Calculations on Sn substituting for S in 2H-TaS2 [P63/mmc] (25% Sn) with DFT-LDA yield a density of states within about 0.4 eV of the Fermi level of 0.493 states/eV per atom.
Calculations on Mn_Cu in IrRhCuSi [F4̄3m, no. 216] (1 in 8) with HSEsol yield a density of states within about 0.4 eV of the Fermi level of 0.222 states/eV per atom, a spin polarisation near the Fermi level of 0.34 %, a net spin moment of the cell of 4.701 μB and a largest spin moment on one atom of 4.079 μB.
Calculations on a (101)-oriented Pt₂Ni₃ surface [I4/mmm, no. 139] (5.3 Å film) with r2SCAN meta-GGA (remark: doubtful) yield a density of states within about 0.2 eV of the Fermi level of 0.988 states/eV per atom.
With DFT (PBEsol), we obtain for Nb_Sc in 2H-ScCuO₂ [P6₃/mmc, no. 194] (1 in 8) a net spin moment of the cell of 2 μB and a largest spin moment on one atom of 0.888 μB.
Calculations on As_S (site 1 of 2) in Cs₂Ni₃S₄ [P6₃/mmc, no. 194] (1 in 16) with HSE06 hybrid DFT yield a calculated widest gap near the Fermi level of 1.006 eV, a calculated gap between filled and empty levels of 0.000 eV, a net spin moment of the cell of 1 μB and a largest spin moment on one atom of 0.204 μB.
Calculations on HfSSe [P-1] with r2SCAN+D3(BJ) yield a lattice constant a of 6.378 Å, a lattice constant b of 7.093 Å and a lattice constant c of 7.093 Å.
Calculations on the (101) surface of BaSr2Sc2O6 [I4/mmm] (12.0 Å film) with r2SCAN+D3(BJ)-ATM yield an ionization energy of 4.56 eV.
Calculations on a neutral Ar interstitial in Sr2Ta5O9 [P4/mmm] (32-atom cell) with DFT (PBEsol) yield a density of states within about 0.4 eV of the Fermi level of 0.180 states/eV per atom.